Calculated properties

| crystal | symmetry | case | method | remark | change in the rigid work of separation per P atom (from the pure crystal's) [eV] | peak traction (in rigid separation, estimated at r2SCAN's peak opening) [GPa] | relative change in the peak traction (from the pure crystal's, estimated at r2SCAN's peak opening) [%] |
|---|---|---|---|---|---|---|---|
| Cu | Fm-3m | cleavage along a (100) plane doped with P at Cu sites, 3.92 P per nm² or 1 per 4 primitive cells of the plane, neutral cell, cut between atomic planes 1.79 Å apart | RPBE on rescaled r²SCAN geometries | not checked against measurements | -0.63 | 15.9 | -12.6 |
| TiN | Fm-3m | cleavage along a (100) plane doped with P at N sites, 2.79 P per nm² or 1 per 4 primitive cells of the plane, neutral cell, cut between atomic planes 2.12 Å apart, with Ti and N outermost on both sides | r²SCAN+rVV10 on r²SCAN geometries | not checked against measurements | -1.28 | 29.1 | -14.3 |